{"formula": "a-InGaZnO (In:Ga:Zn = 1:3:6)", "case": "Zn atom (bonded to 4 O at 1.90 to 2.04 Å), defect-free, melt-quenched sample 5", "xc": "LAK on r²SCAN geometries", "remark": "such values missed their lab check; a learned potential made the glass", "C_Q(⁶⁷Zn) [MHz]": -19.3}
{"formula": "Ge(100)-(2×1), with one H on each dimer atom", "case": "etch step (*Ge)Ge(OH)3 + HF(g) → *GeH + GeF(OH)3(g) (HF breaking the last Ge-Ge back bond; once the site has reacted with 2 H2O), 1.28 nm² cell", "xc": "transition-state theory on HSE06-D3(BJ)//r²SCAN+rVV10", "remark": "r2SCAN+rVV10 missed its lab check on barriers", "common logarithm of the rate in s⁻¹ per empty site for crossing the barrier from the gas at 1 Torr and 25 °C": -22.3, "common logarithm of the rate in s⁻¹ per empty site for crossing the barrier from the gas at 1 Torr and 250 °C": -11.6, "common logarithm of the rate in s⁻¹ per empty site for crossing the barrier from the gas at 1 Torr and 600 °C": -5.8, "log10 of the rate constant in s⁻¹ for reaction from the adsorbed state at 25 °C": -20.0, "log10 of the rate constant in s⁻¹ for reaction from the adsorbed state at 250 °C": -5.9, "log10 of the rate constant in s⁻¹ for reaction from the adsorbed state at 600 °C": 1.7}
{"formula": "wurtzite AlN", "case": "defect pair of a substitutional Zr impurity at the Al site and a H interstitial defect, charge +1, spin 1/2, about Cs symmetry, nucleus: Al with 4 N at 1.88 to 1.90 Å, 3.63 Å from the atom with the most spin", "xc": "r²SCAN on HSE06 geometries", "remark": "this charge is never the stable one; the sign means little, as η is near 1", "²⁷Al quadrupolar coupling constant [MHz]": -1.64}
{"formula": "β-ZrF₄(100) with one extra ZrF₄ unit", "case": "reaction Zr(CH3COO)3* + F* + CH3COOH(g) → Zr(CH3COO)4* + HF(g) at the added Zr atom (originally bonded to 6 F), 1.54 nm² supercell", "xc": "HSE06-D3(BJ)//r²SCAN+rVV10", "remark": "not checked against measurements; a state may be metastable; crowded by its periodic images", "reaction energy of the ligand's uptake [eV]": 0.19}
{"formula": "substitutional Nb on one Si site 1.9 Å below the Si-terminated NbSi₂(101̄2) surface", "xc": "rev-vdW-DF2", "remark": "this method missed its lab check on pure metals", "substitution energy of Nb for Si relative to bulk Nb and bulk Si [eV]": 1.66, "segregation energy ΔE_seg referenced to a like site 4.1 Å beneath the surface (negative values favour this site) [eV]": -0.20}
{"formula": "α-cristobalite SiO₂(101) at a hydroxyl coverage of 4.9 nm⁻² (one OH per silanol Si)", "case": "reaction O-SiMeCl2* + NH3 → O-SiMeCl(NH2)* + HCl (co-reactant's ligand exchange; following O-H* + SiMeCl3 → O-SiMeCl2* + HCl; the grafted Si is bonded to one O of the surface), cell area 1.63 nm²", "xc": "transition-state theory on HSE06-D3(BJ)//r²SCAN+rVV10 with a ωB97M-V cluster correction", "remark": "r2SCAN+rVV10 missed its lab check on barriers; the products lie above the transition state; this method's largest rise lies between other states", "log_10 r for barrier crossing from the gas phase (r in s⁻¹ per unoccupied site, p = 1 Torr, T = 100 °C)": -1.7, "log_10 r for barrier crossing from the gas phase (r in s⁻¹ per unoccupied site, p = 1 Torr, T = 200 °C)": -1.1, "log_10 r for barrier crossing from the gas phase (r in s⁻¹ per unoccupied site, p = 1 Torr, T = 300 °C)": -0.8, "log_10 r for barrier crossing from the gas phase (r in s⁻¹ per unoccupied site, p = 1 Torr, T = 400 °C)": -0.6, "log10 of the rate constant (s⁻¹) for reaction from the adsorbed state at 100 °C": 0.3, "log10 of the rate constant (s⁻¹) for reaction from the adsorbed state at 200 °C": 2.4}
{"formula": "amorphous In-Zn oxide (In:Zn = 5:1)", "case": "O atom (neighbours In at 2.06 Å (which has 4 O), In at 2.13 Å (6 O), In at 2.13 Å (6 O), In at 2.46 Å (6 O)), defect-free, quenched sample 5, 1 eV broadening, energy scale calibrated to ZnO's measured peak", "xc": "r²SCAN with a full core hole", "remark": "such values missed their lab check; a learned potential made the glass", "O K-edge absorption onset at a cross section of 0.25 Mb [eV]": 531.19, "spectral centroid Ec of the oxygen K-edge absorption in the range 528 to 548 eV [eV]": 538.46, "oxygen K-edge absorption peak energy (1st of 2 peaks) [eV]": 534.1, "O K-edge NEXAFS peak energy (2nd peak out of 2) [eV]": 539.4}
{"formula": "the gas-phase dissociative electron attachment e⁻ + P(NEt2)2(OH) → P(NEt2)2 + OH⁻", "xc": "r²SCAN-D4//ωB97X-D3(BJ)", "remark": "not checked against measurements", "Eth (thermochemical, 0 K) [eV]": 2.31}